DFT results

HSE06+MBD-FI (on r2SCAN+D4's structures) predicts that gallium germanium telluride (GaGeTe) [R$\bar{3}$m, No. 166] (scheme: MBD-FI, parts: layers) has an exfoliation energy in HSE06+MBD-FI of 14.1 meV/Å².

r²SCAN predicts that the (112) surface of SrMgZnSn2 [P4/nmm] has a surface energy of 0.6 J/m2.

r²SCAN gives CsSrHg4 [P6/mmm] a spread of the superconducting gap over the Fermi surface in r2SCAN of 103 %, a coherence length without defects in r2SCAN of 580 nm, a London penetration depth without defects in r2SCAN of 79 nm, a product of λ and the phonons' mean square energy in r2SCAN of 18 meV², a logarithmic mean energy of the phonons that couple in r2SCAN of 4.1 meV and a depairing current density without defects of 2.77 MA/cm².

r²SCAN predicts that full-Heusler Co$_{2}$ZrSn has a bulk modulus of 162 GPa.

HSE06, on the structure from r2SCAN, of the electrons alone, at long wavelengths predicts that Gd2Ni2O5 [C2/c] has a birefringence in HSE06 of 0.084 and a refractive index in HSE06 of 2.200.

r²SCAN gives the (010) surface of Ti3GeC [Cmcm] a work function of 4.8 eV.

r2SCAN, at 300 K with vibrations gives Y3InN [Pm-3m] a volume at 300 K with vibrations by r2SCAN of 22.47 Å³ per atom.

HSE predicts that HgCdO$_{2}$ [C2/m, No. 12] (temperature: 300) has a lattice thermal conductivity in its best direction at 300 K by the Boltzmann equation in HSE06 of 12.46 W/(m K), a mean lattice thermal conductivity with one isotope of each element at 300 K by the Boltzmann equation in HSE06 of 9.05 W/(m K), a share of the heat-carrying phonons' scattering that is by four-phonon collisions at 300 K by the Boltzmann equation in HSE06 of 9.4 %, a free path beyond which half of the heat is carried at 300 K by the Boltzmann equation in HSE06 of 52.2 nm, a lattice thermal conductivity along a at 300 K by the Boltzmann equation in HSE06 of 7.22 W/(m K) and a lattice thermal conductivity along b at 300 K by the Boltzmann equation in HSE06 of 7.22 W/(m K).

HSE gives Cu$_{2}$ZnIn$_{2}$Se$_{5}$ [C222$_{1}$, No. 20] a formation energy of -0.6 eV/atom.

r²SCAN predicts that the 2H-gallium antimonide(10$\bar{1}$0) surface has an ionization potential of 4.6 eV. As measured, GaSb (F-43m) has an ionisation energy of 4.91 eV.

r²SCAN gives the B2 iron rhodium(2 1 0) surface [Pm$\bar{3}$m, No. 221] a work function of 4.3 eV.

DFT-LDA gives CuAl$_{2}$Se$_{4}$ [I$\bar{4}$, No. 82] a shear modulus of 15 GPa and a Young's modulus of 41 GPa.

r²SCAN predicts that the Li$_{2}$In$_{5}$(3 1 $\bar{1}$) surface [C2/m, No. 12] has a surface energy of 0.5 J/m2.

phonons alone in r2SCAN, at 300 K predicts that delta′-Ti2N [I41/amd] has a mean free path of electrons at 300 K of 5.2 nm and a phonon-limited resistivity at 300 K of 38.29 μΩ cm.

r²SCAN gives Sr$_{3}$Cu$_{4}$Zn$_{4}$ [C2/m, No. 12] (spin-restricted) a density of 5.56 g/cm³, a cohesive energy of 2.55 eV/atom and a states at Fermi level of 0.516 per eV per atom.

Boltzmann equation in r2SCAN predicts that Tb$_{2}$CTe [P6$_{3}$/mmc, No. 194] has a share of the lattice thermal conductivity that is tunnelling between modes at 300 K by the Boltzmann equation in r2SCAN of 2.95 % and a mean width of the phonons, as a share of their frequency, at 300 K by the Boltzmann equation in r2SCAN of 2.42 %.